Calculated properties

Q: What does r²SCAN+rVV10 give for neutral V_Au in Au3HfTe4 (space group P-43m) (Au-rich conditions)?
A: The formation energy is 1.0 eV.

Q: What does r²SCAN give for neutral V_Y in YCoGe (space group Pnma) (Y-rich conditions)?
A: The formation energy is 3.5 eV.

Task: estimate the r²SCAN+rVV10 result for neutral V_Sb in YSbSe3 (space group Pnma) (Sb-rich conditions).
Answer: formation energy 2.5 eV

Q: What does r²SCAN+rVV10 give for neutral V_Se in kesterite Ag2ZnSiSe4 (Se-rich conditions)?
A: The formation energy is 2.3 eV.

Q: What does HSE06 give for a neutral O vacancy in Al2GeO5 (space group Pnnm) (O-rich)?
A: The formation energy is 3.8 eV.

Task: estimate the r²SCAN result for neutral V_N in LaNiGeN (space group P4/nmm) (N-rich conditions).
Answer: formation energy 2.0 eV

Q: What does r²SCAN give for neutral V_S in Tl3TaS4 (space group I-43m) (S-rich conditions)?
A: The formation energy is 4.2 eV.

Task: estimate the r²SCAN result for neutral v_O in orthorhombic LaVO3 (O-rich conditions).
Answer: formation energy 6.0 eV

Task: estimate the r²SCAN result for a neutral Si vacancy in Ag2MgSiTe4 (space group I-42m) (Si-rich).
Answer: formation energy 2.6 eV

Task: estimate the r²SCAN+rVV10 result for a neutral Ag vacancy in AgAlTe2 (space group I-42d) (Ag-rich).
Answer: formation energy 0.6 eV

Q: What does r²SCAN give for neutral V_O in monoclinic wolframite ScNbO4 (O-rich conditions)?
A: The formation energy is 6.2 eV.

Q: What does r²SCAN give for a neutral La vacancy in La2GeH2 (space group I4/mmm) (La-rich)?
A: The formation energy is 3.2 eV.